With DFT (r2SCAN), we obtain for a Zn atom (bonded to 4 O; 3.59 Å from the defect) at interstitial H (charge -1; as H on metal; nearest metals Zn at 1.6 Å, Ga at 2.0 Å, Zn at 2.2 Å, Zn at 2.8 Å and Ga at 2.9 Å) in amorphous InGaZnO4 (cooled at 3 K/ps) (remark: not checked against measurements; a learned potential made the glass; usually not the lowest form at this charge; without the cell's charged background, about 0.2 eV higher per unit of positive charge; with the core hole its sign may differ) a Zn 1s XPS binding energy shift (initial-state approximation) referenced to the mean of all Zn sites in the defect-free film of -0.18 eV and a Zn 1s binding energy shift without final-state effects, relative to the same atom in the absence of the defect of -0.09 eV. With DFT (r2SCAN), we obtain for a Zn atom (bonded to 4 O; 3.72 Å from the defect) at an O vacancy (charge +2; the missing O was bonded to 1 In and 3 Zn; nearest metals Zn at 1.9 Å, In at 2.6 Å, Zn at 2.7 Å, Zn at 2.7 Å and Zn at 3.1 Å) in a-InZnO (In:Zn = 1:3) (remark: not checked against measurements; a learned potential made the glass; without the cell's charged background, about 0.2 eV higher per unit of positive charge; with the core hole its sign may differ) a Zn 1s XPS binding energy shift (initial-state approximation) referenced to the mean of all Zn sites in the defect-free film of 0.45 eV and a Zn 1s binding energy shift without final-state effects, relative to the same atom in the absence of the defect of 0.28 eV. With DFT (r2SCAN), we obtain for a Zn atom (bonded to 5 O; to 4 O without the defect; 2.50 Å from the defect) at an O vacancy holding two H (charge +2; as one H on metal and a hydroxyl; the missing O was bonded to 4 Zn; nearest metals Zn at 2.0 Å, Zn at 2.3 Å, Zn at 2.3 Å, Zn at 2.3 Å and Zn at 3.5 Å) in amorphous In-Ga-Zn-O (In:Ga:Zn = 1:1:4) (remark: not checked against measurements; a learned potential made the glass; without the cell's charged background, about 0.2 eV higher per unit of positive charge; with the core hole its sign may differ) a Zn 1s XPS binding energy shift (initial-state approximation) referenced to the mean of all Zn sites in the defect-free film of -0.33 eV and a Zn 1s binding energy shift without final-state effects, relative to the same atom in the absence of the defect of -0.12 eV. Calculations on a Zn atom (neighbours O at 1.98, 1.99 and 2.23 Å; H at 1.65 Å; nearest metal Ga at 3.10 Å; 1.65 Å from the defect) at interstitial H (charge -1; as H on metal; nearest metals Zn at 1.6 Å, In at 2.0 Å, In at 3.3 Å, Ga at 3.4 Å and In at 3.6 Å) in amorphous In-Ga-Zn-O (In:Ga:Zn = 2:2:1) with DFT (r2SCAN) (remark: not checked against measurements; a learned potential made the glass; usually not the lowest form at this charge; includes a lasting rearrangement of the glass; without the cell's charged background, about 0.2 eV higher per unit of positive charge; with the core hole its sign may differ) yield a Zn 1s XPS binding energy shift (initial-state approximation) referenced to the mean of all Zn sites in the defect-free film of 0.55 eV and a Zn 1s binding energy shift without final-state effects, relative to the same atom in the absence of the defect of 0.08 eV. With DFT (r2SCAN), we obtain for a Zn atom (bonded to 4 O; 3.29 Å from the defect) at an O vacancy holding one H (charge +1; as H on metal; the missing O was bonded to 1 Ga and 3 Zn; nearest metals Ga at 1.7 Å, Zn at 2.1 Å, Zn at 2.4 Å, Zn at 2.8 Å and Zn at 3.3 Å) in amorphous In-Ga-Zn-O (In:Ga:Zn = 1:3:6) (remark: not checked against measurements; a learned potential made the glass; without the cell's charged background, about 0.2 eV higher per unit of positive charge; with the core hole its sign may differ) a Zn 1s XPS binding energy shift (initial-state approximation) referenced to the mean of all Zn sites in the defect-free film of -0.09 eV and a Zn 1s binding energy shift without final-state effects, relative to the same atom in the absence of the defect of 0.01 eV. With DFT (r2SCAN), we obtain for a Zn atom (bonded to 4 O; 3.66 Å from the defect) at an O vacancy (charge +2; the missing O was bonded to 2 In, 1 Ga and 1 Zn; nearest metals Ga at 2.1 Å, Zn at 2.4 Å, In at 2.4 Å, In at 2.6 Å and Ga at 3.2 Å) in amorphous In-Ga-Zn oxide (In:Ga:Zn = 2:1:2) (remark: not checked against measurements; a learned potential made the glass; without the cell's charged background, about 0.2 eV higher per unit of positive charge; with the core hole its sign may differ) a Zn 1s XPS binding energy shift (initial-state approximation) referenced to the mean of all Zn sites in the defect-free film of 0.50 eV and a Zn 1s binding energy shift without final-state effects, relative to the same atom in the absence of the defect of 0.09 eV. Calculations on a Zn atom (bonded to 4 O and 1 H; to 4 O without the defect; 2.01 Å from the defect) at interstitial H (charge -1; as H on metal; nearest metals In at 1.9 Å, Zn at 2.0 Å, In at 2.0 Å, Ga at 3.2 Å and In at 3.5 Å) in amorphous In-Ga-Zn-O (In:Ga:Zn = 4:1:1) with DFT (r2SCAN) (remark: not checked against measurements; a learned potential made the glass; usually not the lowest form at this charge; without the cell's charged background, about 0.2 eV higher per unit of positive charge; with the core hole its sign may differ) yield a Zn 1s XPS binding energy shift (initial-state approximation) referenced to the mean of all Zn sites in the defect-free film of -0.03 eV and a Zn 1s binding energy shift without final-state effects, relative to the same atom in the absence of the defect of 0.01 eV. Calculations on a Zn atom (bonded to 5 O; to 4 O without the defect; 3.89 Å from the defect) at an O vacancy holding one H (charge +1; as H on metal; the missing O was bonded to 1 In, 1 Ga and 2 Zn; nearest metals Zn at 1.9 Å, Ga at 1.9 Å, In at 2.2 Å, Zn at 2.4 Å and In at 3.4 Å) in amorphous In-Ga-Zn-O (In:Ga:Zn = 1:1:2) with DFT (r2SCAN) (remark: not checked against measurements; a learned potential made the glass; without the cell's charged background, about 0.2 eV higher per unit of positive charge; with the core hole its sign may differ) yield a Zn 1s XPS binding energy shift (initial-state approximation) referenced to the mean of all Zn sites in the defect-free film of 0.09 eV and a Zn 1s binding energy shift without final-state effects, relative to the same atom in the absence of the defect of -0.09 eV. With DFT (r2SCAN), we obtain for a Zn atom (neighbours O at 1.86, 1.93 and 1.95 Å; nearest metal Ga at 2.91 Å; 2.83 Å from the defect) at an O vacancy (charge +2; the missing O was bonded to 2 In and 1 Zn; nearest metals In at 2.3 Å, In at 2.6 Å, Zn at 2.8 Å, Ga at 2.9 Å and Ga at 3.4 Å) in amorphous In-Ga-Zn-O (In:Ga:Zn = 3:2:1) (remark: not checked against measurements; a learned potential made the glass; without the cell's charged background, about 0.2 eV higher per unit of positive charge; with the core hole its sign may differ) a Zn 1s XPS binding energy shift (initial-state approximation) referenced to the mean of all Zn sites in the defect-free film of 0.20 eV and a Zn 1s binding energy shift without final-state effects, relative to the same atom in the absence of the defect of 0.82 eV. With DFT (r2SCAN), we obtain for a Zn atom (bonded to 4 O; 3.50 Å from the defect) at an O vacancy holding one H (charge +1; as H on metal; the missing O was bonded to 2 Ga and 1 Zn; nearest metals Zn at 1.9 Å, Ga at 2.1 Å, Ga at 2.2 Å, Ga at 3.2 Å and Zn at 3.2 Å) in amorphous Ga-Zn oxide (Ga:Zn = 1:1) (remark: not checked against measurements; a learned potential made the glass; without the cell's charged background, about 0.2 eV higher per unit of positive charge; with the core hole its sign may differ) a Zn 1s XPS binding energy shift (initial-state approximation) referenced to the mean of all Zn sites in the defect-free film of -0.04 eV and a Zn 1s binding energy shift without final-state effects, relative to the same atom in the absence of the defect of 0.14 eV. Calculations on a Zn atom (bonded to 4 O; 3.37 Å from the defect) at an O vacancy holding one H (charge -1; as H on metal; the missing O was bonded to 3 In; nearest metals In at 1.8 Å, In at 1.9 Å, In at 2.1 Å, Ga at 3.5 Å and In at 3.7 Å) in amorphous In-Ga-Zn-O (In:Ga:Zn = 3:1:1) with DFT (r2SCAN) (remark: not checked against measurements; a learned potential made the glass; it may ionize in a larger cell; metals trap two of the electrons, and in HSE06 such forms are almost never as stable as charge +1; without the cell's charged background, about 0.2 eV higher per unit of positive charge; with the core hole its sign may differ) yield a Zn 1s XPS binding energy shift (initial-state approximation) referenced to the mean of all Zn sites in the defect-free film of 0.26 eV and a Zn 1s binding energy shift without final-state effects, relative to the same atom in the absence of the defect of -0.04 eV. Calculations on a Zn atom (bonded to 5 O; to 6 O without the defect; 2.10 Å from the defect) at an O vacancy holding two H (charge +2; as one H on metal and a hydroxyl; the missing O was bonded to 1 Ga and 3 Zn; nearest metals Ga at 1.7 Å, Zn at 2.1 Å, Zn at 2.2 Å, Zn at 2.7 Å and Ga at 3.0 Å) in amorphous In-Ga-Zn-O (In:Ga:Zn = 1:3:2) with DFT (r2SCAN) (remark: not checked against measurements; a learned potential made the glass; includes a lasting rearrangement of the glass; without the cell's charged background, about 0.2 eV higher per unit of positive charge; with the core hole its sign may differ) yield a Zn 1s XPS binding energy shift (initial-state approximation) referenced to the mean of all Zn sites in the defect-free film of 0.05 eV and a Zn 1s binding energy shift without final-state effects, relative to the same atom in the absence of the defect of 0.52 eV.